First-principles data

gas-phase dissociation SiMe3(CH2tBu) → SiMe2(CH2tBu) + CH3 / ωB97M-V//ωB97X-D3(BJ) (remark: not checked against measurements) / bond strength (BDE, 0 K) 3.97 eV
α-quartz silica in P3₂21, trigonal, phosphorus-hydrogen pair (P_Si–Hᵢ), charge -1, spin 1/2, about C1 symmetry, nucleus: O with 1 Si at 1.59 Å and 1 P at 1.73 Å, 1.73 Å from the atom with the most spin / DD-PBE0 on HSE06 geometries (remark: this charge is never the stable one) / a_iso(¹⁷O) -37.8 MHz / ¹⁷O anisotropic hfi parameter (A∥ − a)/2 -14.9 MHz / e²qQ/h for ¹⁷O -5.55 MHz / Voronoi spin population of the atom 0.091 electrons
HF + Si(OH)(NH₂)₃ → NH₃ + SiF(OH)(NH₂)₂ (in water), 1 mol dm⁻³ in pure water, undissociated forms, no explicit solvent / LC-ωPBE-D3(BJ)/SMD//B3LYP-D4 (remark: checked against only a few measurements; the continuum hydrates HF too weakly) / G(products) − G(reactants) at 25 °C -90.5 kJ mol⁻¹
Al₂O₃ (amorphous, 7.2 surface OH per nm²), Ti atom (bonded to 4 Br, and to 2 O of the surface) of intact adsorbed TiBr4, adsorbed at an areal density of 0.90/nm² / HSE06 ΔSCF on r²SCAN+rVV10 geometries (remark: not checked against measurements; one small patch, and a learned potential made the glass; the surface is metastable, as it has a lower form; partly dissociated, with a bond stretched by over 18%; a bond of the surface opens; less sure, as electrons probably drifted into a level that the hole pulls down; less sure for a transition metal in a compound) / Ti 2p3/2 CLS relative to Ti coordinated to 4 Br in an isolated TiBr₄ molecule -1.36 eV
amorphous mixed oxide of indium, gallium and zinc in the atomic proportions 1:2:1, In atom (bonded to 6 O; 3.66 Å from the defect) at an O vacancy (charge 0; the missing O was bonded to 1 Ga and 3 Zn; nearest metals Zn at 1.5 Å, Zn at 1.6 Å, Zn at 1.6 Å, Ga at 2.7 Å and In at 3.5 Å) / LAK on r²SCAN geometries (remark: such values missed their lab check, which had only other elements; a learned potential made the glass) / ¹¹⁵In nuclear quadrupole coupling constant (C_Q) -202 MHz
bare W(110), reaction Mo(NtBu)2(NMe2)2 → Mo(NtBu)2(NMe2)* + NMe2* (Mo(NtBu)2(NMe2)2 = bis(tert-butylimido)bis(dimethylamido)molybdenum) at a full inhibitor layer of trimethoxy(propyl)silane (bound by Si(nPr)(OMe)3 → SiC5H13O2* + CH2O* + ½ H2; 2.0 per nm²), 1.48 nm² cell, gas at 10 Pa / transition-state theory on optB88-vdW//r²SCAN+rVV10 (remark: not checked against measurements; a product has no bond to the surface, and might desorb; the inhibitors move aside, over an unknown barrier; with estimated vibrations) / log10 of the net turnover frequency in s⁻¹ at 150 °C, neglecting competing reactions -33.8 / log10 of the net turnover frequency in s⁻¹ at 250 °C, neglecting competing reactions -28.6 / log10 of the net turnover frequency in s⁻¹ at 350 °C, neglecting competing reactions -25.1
clean CoO(100), reaction Co* + Hacac(g) → Co(acac)* + H* (on O) at a top Co atom (originally bonded to 5 O), 1.42 nm² surface cell / r²SCAN+rVV10 (remark: not checked against measurements) / energy of reaction for ligand uptake -1.53 eV
gas-phase ligand exchange SiH2I2 + SiH2Cl2 → SiH2ClI + SiH2ClI / r²SCAN-D4//ωB97X-D3(BJ) (remark: not checked against measurements) / reaction enthalpy ΔH_r (298 K) 3.3 kJ mol⁻¹
reactant complex of the gas-phase reaction Al(CH3CH(CH3)O)(CH3)2 + Si(OH)(CH3)(OSiH3)2 → Al(OSi(CH3)(OSiH3)2)(CH3)2 + CH3CH(CH3)OH, singlet; second reactant: a molecular model of a silanol beside a methyl; surface modeled: a low-k organosilicate / ωB97X-D3(BJ) / entropy relative to the separated reactants at 298 K and 1 bar -245.9 J/(mol K) / Al–O distance for the extra bond between the two reactants 1.99 angstrom / Mayer bond order of the additional Al–O bond between the two reactants 0.44 / Σq_Hirshfeld (atoms of reactant 1) -0.11 e
TiN(111) with a mixed O/OH termination (O:OH = 2:1) filling all sites of the next N layer, surface O atom (bonded to 3 Ti, and to Al of the adsorbate; level with the adsorbate-free surface's top heavy atom) beside reacted AlMe2(OiPr) (turned into C5H14AlO (with H from the slab, on O)), adsorbed at an areal density of 1.08/nm² / RPBE ΔSCF on r²SCAN+rVV10 geometries (remark: its lab check passed, but had no case like this; an idealized termination; other products may be lower) / BE(O 1s) relative to the Fermi edge with single-line experimental calibration 531.05 eV
Hf₀.₅Zr₀.₅O₂:Sc (Pca2₁, 6.25% cation-site substitution, 1.56% of O sites vacant for charge balance), (001) film, -3% biaxial strain, one Hf₁₅Zr₁₅Sc₂O₆₃ SQS / HSE06 on r²SCAN+rVV10 geometries (remark: not checked against measurements) / calculated energy gap (counting any defect levels) 5.0 eV
pristine Ru(0001), reaction [C11H19O2]* + Ru(tmm)(CO)3 → [C11H19O2]Ru(tmm)(CO)2* + CO (Ru(tmm)(CO)3 = tricarbonyl(trimethylenemethane)ruthenium) at a full inhibitor layer of 2,2,6,6-tetramethyl-3,5-heptanedione (enol) (bound by Hthd → C11H19O2* + ½ H2; 1.9 per nm²), 1.57 nm² supercell / r²SCAN+rVV10 (remark: an unconfirmed saddle) / Bader charge of the reacting O atom at the transition state -1.21 e / Bader charge of the reacting Ru atom at the transition state 0.89 e / Bader charge of the reacting C atom at the transition state 1.14 e
gaseous Ru(CO)4(OH2) / PBE0-D3(BJ) / shortest centre–ligand Ru–C bond length 1.844 angstrom / maximum Ru-C distance between the central atom and its ligands 1.946 angstrom / Ru-L bond length (L bound through O) 2.241 angstrom / intrinsic atomic orbital partial charge on the central ruthenium 0.52 e / Q_Bader of the central Ru 0.74 e
pristine Ta(110), MoCl5 adsorbed, 1.23 nm² supercell / r²SCAN+rVV10 (remark: a lower, reacted state exists) / adsorption-induced change in cell dipole moment, positive with the positive end outward -0.19 e Å / change in work function upon adsorption 0.27 eV / zero-point energy (ZPE) contribution to the adsorption energy 0.02 eV / harmonic ΔS of adsorption at 250 °C and 1 bar -211 J/(mol K)
the gas-phase dissociation PbI2 → PbI + I / r²SCAN-D4//ωB97X-D3(BJ) (remark: not checked against measurements) / bond strength (BDE, 0 K) 2.35 eV
gaseous IrI(CO)2, name: dicarbonyliodoiridium / binary-encounter-Bethe (BEB) theory on Hartree-Fock orbitals with an ωB97M-V threshold (remark: not checked against measurements; Hartree-Fock's electronic state may differ from DFT's) / total electron ionization (EI) cross-section maximum 14.8 Å² / electron energy at the peak of the ionisation cross section 76 eV
the gas-phase dissociative electron attachment e⁻ + MoOI2 → MoI2 + O⁻ / CCSD(T)//ωB97X-D3(BJ) (remark: not checked against measurements; some of this molecule's thresholds have a large triples correction) / reaction threshold energy from thermochemistry at 0 K 5.33 eV
HfO₂ (amorphous, 6.7 surface OH per nm²), C atom (bonded to 3 H and N; one of 8 alike) of intact adsorbed Hf(NMe2)4, adsorbed at an areal density of 0.84/nm² / PBEsol ΔSCF on r²SCAN+rVV10 geometries (remark: not checked against measurements; one small patch, and a learned potential made the glass; at best metastable, as a reacted form is lower; a bond of the surface opens) / C 1s BE shift from C attached to 3 H and one N in TDMAHf vapor -0.71 eV
oxygen vacancy with 2 incorporated fluorine atoms near the interface of amorphous Al₂O₃ on amorphous InGaZnO₄, at a depth of 6.6 Å in amorphous InGaZnO₄ from interface 2 / HISS (remark: one site in one model; includes a wider rearrangement of the stack; not checked against measurements) / binding energy against dissociation into 2 free F atoms (positive = bound), with charge 0 conserved 9.08 eV / energy released on binding 2 free F atoms, for E_F = E_CBM of amorphous InGaZnO₄ 9.08 eV
β-Si3N4(0001) with 6.0 NH2 and 6.0 NH per nm², band of the Si-C stretch of CH3 bonded to Si (mixed with the rock of CH3 bonded to Si; bend of NH bonded to two Si; one mode per cell) at the reacting site after the step N-H* + SiMe3Cl → N-SiMe3* + HCl, 1.5 nm² cell / rev-vdW-DF2 (remark: such values missed their lab check in r2SCAN+rVV10; the product may have lower forms; less sure, as it couples to atoms that were held) / harmonic vibrational frequency 692 cm^-1
gas-phase dissociative ionization e⁻ + MoCl3(OiPr) → MoCl3⁺ + OiPr + 2 e⁻ / ωB97M-V//ωB97X-D3(BJ) (remark: not checked against measurements) / reaction threshold energy from thermochemistry at 0 K 12.45 eV
tantalum carbide in Fm3̄m, cubic, vacancy-mediated manganese diffusion, substitutional on the C site, paired with V_C / r2SCAN (remark: not checked against measurements; activation energies built on it missed their lab check) / 3D migration barrier 2.09 eV / highest saddle-point energy for solute jumps, relative to the most stable solute–vacancy pair 0.95 eV
SiCl₄ on 4H-SiC(0001) terminated by one OH group per surface Si atom, molecularly adsorbed at 1.02 per nm² / r²SCAN+rVV10 (remark: not checked against measurements; an idealized termination) / adsorption energy (negative if bound) -0.38 eV
gas-phase reaction MoF6 + NH3 → MoF5(NH2) + HF / PBE0-D3(BJ) (remark: not checked against measurements; the barrier from the reactants' complex may be much higher) / single-step enthalpy of the transition state relative to separated reactants at 298 K 66.0 kJ mol⁻¹ / entropy of activation at 298 K and 1 bar (elementary step, from separated reactants) -144 J/(mol K)